| compound | symmetry | system | theory | remark | result |
|---|---|---|---|---|---|
| SnTa<sub>2</sub>ZrSe<sub>8</sub> | P2/m | uniaxial [010] strain of -2% | r2SCAN+rVV10 | - | volume 24 Å³ per atom |
| Bi<sub>2</sub>FeF<sub>8</sub> | C2/m | - | DFT-PBEsol | - | energy of formation -2.2 eV per atom |
| CsCl-type RhMn | - | - | DFT-PBEsol | - | elastic Debye temperature 431.3 K |
| Co7Ir | P4/mmm | - | DFT-HSE06 | doubtful: the cell isn't fully relaxed | energy of formation -0.2 eV per atom |
| WZnO<sub>4</sub> | C2/c | - | DFT-HSE06 | - | calculated band gap 4.6 eV |
| Nb<sub>2</sub>PdSe<sub>6</sub> | - | 2D sheet, at the lattice parameters of PdNb<sub>2</sub>S<sub>6</sub> | DFT (LDA) | - | work function 5.3 eV |
| In2GeTe | I-42d | - | PET-OMat-S (machine-learned potential) | - | shear modulus (Hill average) 18.59 GPa; Young's modulus (Hill average) 47.27 GPa; elastic constant C11 49.57 GPa; elastic constant C12 27.22 GPa; elastic constant C13 25.93 GPa; elastic constant C33 52.75 GPa |
| In<sub>5</sub>Co<sub>4</sub>Fe | P4/mmm | - | r2SCAN+rVV10 | - | net moment 0.6 μB per atom |
| Pd2Pt2Cu | Cmcm | - | EAM (force field) | - | volume 14 Å³ per atom |
| Ga<sub>3</sub>ZnAu<sub>2</sub> | Pn-3m | - | PBEsol+D3(BJ) | doubtful: it includes the strain energy of another functional's geometry | energy of formation -0.2 eV per atom |
| Fe<sub>3</sub>B | Pnma | uniaxial [001] strain of +1.5% | MACE-MPA-0 (machine-learned potential) | - | energy relative to the unstrained cell 1.458 meV/atom; uniaxial stress, positive in tension 3.165 GPa |
| Al<sub>2</sub>Pt<sub>2</sub>LaLi | P-3m1 | - | DFT (LDA) | - | density of states within about 0.2 eV of the Fermi level 0.645 states/eV per atom |
| GaAlP2 | P3m1 | -1% biaxial strain in the (0001) plane | PET-MAD-S 1.6 (machine-learned potential) | - | energy relative to the unstrained cell 2.461 meV/atom; mean in-plane stress, positive in tension -1.963 GPa |
| LaCrS3 | R-3 | - | DFT-r2SCAN | - | net moment 0.0 μB per atom |
| Sc8In2AlGa | Imm2 | +4.5% biaxial strain in the (100) plane, other dimensions held | DFT-HSE06 | - | density of states within about 0.4 eV of the Fermi level 0.890 states/eV per atom |
| TaLaBa<sub>2</sub>O<sub>6</sub> | R-3 | - | MACE-MPA-0 (machine-learned potential) | - | volume 17 Å³ per atom |
| BaSb<sub>2</sub>Nb<sub>2</sub>O<sub>9</sub> | I4/mmm | - | MACE-MPA-0+D3(BJ) (machine-learned potential) | without LO-TO splitting | top optical phonon 750 cm⁻¹ |
| C<sub>6</sub>H<sub>4</sub>BrNO<sub>3</sub> | P2<sub>1</sub>/c | under 1 GPa | HSE06+D3 | - | calculated band gap 2.3 eV |
| YTi2Ru3 | P4/mmm | - | DFT-PBEsol | - | energy of formation -0.5 eV per atom |
| Ca<sub>3</sub>BaLiB<sub>3</sub>N<sub>6</sub> | R-3m | - | DD-r2SCANH | - | calculated smallest direct gap 5.198 eV |
| Zn<sub>4</sub>Pb<sub>3</sub>Te<sub>7</sub> | Cm | - | r2SCAN+SOC | doubtful: it includes the strain energy of another functional's geometry | energy of formation -0.4 eV per atom |
| Cd<sub>3</sub>SeTe<sub>2</sub> | C222 | - | DFT-PBEsol | doubtful | lattice constant c 10.04 Å |
| NiVTiSi<sub>3</sub> | Amm2 | - | DFT-r2SCAN | - | energy of formation -0.4 eV per atom |
| Au<sub>2</sub>Si | Fm-3m | - | BLYP | - | elastic constant C44 17.26 GPa; Poisson's ratio (Hill average) 0.397; longitudinal speed of sound in a polycrystal 3.119 km/s; transverse speed of sound in a polycrystal 1.288 km/s; elastic Debye temperature 159.5 K |